hexagonal Pd₂AuZn₆ intermetallic (space group #189); PET-OMAD-S (machine-learned potential); shear modulus (VRH average): 25.51 GPa; Young's modulus E in the Hill approximation: 71.41 GPa; elastic stiffness constant C11: 176.9 GPa; elastic stiffness constant C12: 128.7 GPa; elastic stiffness constant C13: 82.01 GPa; elastic stiffness constant C33: 149.8 GPa
rhombohedral BaRhPt₂Ga₄ intermetallic (space group #166); BEEF-vdW; DOS within ~0.4 eV of EF: 0.445 states/eV per atom